DFT results

| compound | system | method | remark | shortest bond from adsorbate C to surface Ga [Å] | shortest bond from adsorbate C to surface As [Å] | largest change in C-F bond length on adsorption [Å] |
|---|---|---|---|---|---|---|
| CF2 adsorbed on GaAs(100)-(2×2), ending in As-S pairs | coverage 0.78 per nm², intact | r2SCAN+rVV10 | at best metastable, as a reacted form is lower in r2SCAN+rVV10; a bond of the surface opens | 2.04 | 2.03 | 0.092 |